First-principles data

Compound	Space group	System	Method	Result
Ca₂RuSnO₆	P4/mmm	same cell size and shape as Pb₂RuSnO₆	DFT (PBE)	average distance from each atom to its closest neighbor 2.172 Å; mean distance between the calcium site and the 12 closest atoms 2.871 Å
SrCaTa₂O₆	I4̄2m	same cell size and shape as SrCaRu₂O₆	DFT (PBE)	average distance from each atom to its closest neighbor 2.096 Å; mean distance between the tantalum site and the 6 closest atoms 1.996 Å
W3GeSi5	Imm2	+0.75% shear strain between [100] and [001]	DFT (PBE)	average distance from each atom to its closest neighbor 2.604 Å; shortest center-to-vertex distance in the Ge coordination polyhedron 2.652 Å; longest center-to-vertex distance in the Ge coordination polyhedron 2.698 Å
PtSi	P213	on the lattice of CoSi	DFT (PBEsol)	average distance from each atom to its closest neighbor 2.256 Å; mean distance between the platinum site and the 13 closest atoms 2.532 Å
AuAg	Pm	sheared by +2.25% between the [010] and [001] axes	DFT (PBEsol)	average distance from each atom to its closest neighbor 2.843 Å; shortest center-to-vertex distance in the Ag coordination polyhedron 2.828 Å; longest center-to-vertex distance in the Ag coordination polyhedron 2.938 Å
GeSb₂Se₂Te₂	-	freestanding sheet, uniaxial ΔL/L_0 = -1% along the in-plane direction orthogonal to a shortest lattice vector	rVV10	average distance from each atom to its closest neighbor 2.896 Å; vertical height h between the lowest and highest atoms 11.06 Å; shortest center-to-vertex distance in the Te coordination polyhedron 3.006 Å; longest center-to-vertex distance in the Te coordination polyhedron 3.210 Å; in-plane transverse strain 0.312 %
CdSeO₄ (cadmium selenate)	Cmcm	same cell size and shape as MgSeO₄	DFT (PBE)	average distance from each atom to its closest neighbor 1.749 Å; mean distance between the cadmium site and the 6 closest atoms 2.229 Å
infinite-layer CaCuO₂	-	same cell size and shape as CaFeO₂	DFT (PBEsol)	average distance from each atom to its closest neighbor 2.036 Å